Simulation summary

Formula, Space group, System, Functional, Remark, Result
ordered Sc₀.₇₅Ga₀.₂₅N, "Pmmm, orthorhombic", "Zr_Sc (site 3 of 4), 8.33% Zr doping", DFT-r2SCAN, -, "unit-cell parameter a 3.138 Å; b lattice parameter 4.474 Å; unit cell dimension c 12.54 Å; doped-site bond distance d_avg, averaged over the 6 nearest neighbours 2.214 Å; ΔV_atom/V_atom 0.501 %"
tungsten diphosphide, "Cmc2₁, orthorhombic", "Au_W, 8.33% Au doping", DFT-r2SCAN, -, "unit-cell parameter a 3.185 Å; b lattice parameter 11.28 Å; unit cell dimension c 5.022 Å; doped-site bond distance d_avg, averaged over the 7 nearest neighbours 2.614 Å; ΔV_atom/V_atom 1.626 %"
Ti8CN3, P-4m2, "B substituting for N (site 1 of 2), 1 in 6", DFT-r2SCAN, -, "unit-cell parameter a 4.192 Å; unit cell dimension c 8.903 Å; doped-site bond distance d_avg, averaged over the 6 nearest neighbours 2.139 Å; ΔV_atom/V_atom 1.731 %"
PtAuCu6, P4/mmm, "Ni substituting for Pt, 1 in 4", DFT-r2SCAN, -, "unit-cell parameter a 3.693 Å; unit cell dimension c 7.385 Å; doped-site bond distance d_avg, averaged over the 12 nearest neighbours 2.547 Å; ΔV_atom/V_atom -1.207 %"
Zr4GaSnC2, P-6m2, -, DFT-r2SCAN, -, unit-cell parameter a 3.356 Å; unit cell dimension c 14.38 Å; theoretical density 6.836 g/cm³; mean nearest-neighbor separation 2.491 Å; separation of the closest pair of atoms 2.307 Å
isoferroplatinum (FePt₃), -, "Sc_Pt, 4.17% Sc doping", DFT-r2SCAN, not the ground state, "unit-cell parameter a 3.899 Å; doped-site bond distance d_avg, averaged over the 12 nearest neighbours 2.777 Å; ΔV_atom/V_atom 0.644 %"
MgHfRhGa, "F4̄3m, cubic", -, DFT-r2SCAN, -, unit-cell parameter a 6.442 Å
cubic CaSiO3 perovskite, Pm-3m, "Sn substituting for Si, 1 in 8", DFT-r2SCAN, -, "unit-cell parameter a 3.632 Å; doped-site bond distance d_avg, averaged over the 6 nearest neighbours 1.955 Å; ΔV_atom/V_atom 5.237 %"
MgHfPtZn, "F4̄3m, cubic", -, DFT-r2SCAN, -, unit-cell parameter a 6.463 Å
Mg₄Ga₂N, "I4₁/amd, tetragonal", -, DFT-r2SCAN, -, unit-cell parameter a 4.226 Å; unit cell dimension c 25.27 Å
ordered MgSnP₀.₅As₁.₅, "C2, monoclinic", "S_P, 1 out of 4", DFT-r2SCAN, -, "unit-cell parameter a 13.43 Å; b lattice parameter 6.018 Å; unit cell dimension c 6.046 Å; doped-site bond distance d_avg, averaged over the 4 nearest neighbours 2.593 Å; ΔV_atom/V_atom 0.459 %"
MgHf2Rh4Zn, R-3m, -, DFT-r2SCAN, -, unit-cell parameter a 4.432 Å; unit cell dimension c 21.72 Å